DFT results

Compound & Symmetry & Functional & Energy of formation [eV per atom] \\
\hline
NbAl31Sb8As24 & R3m, no. 160 & r2SCAN+rVV10 & -0.45 \\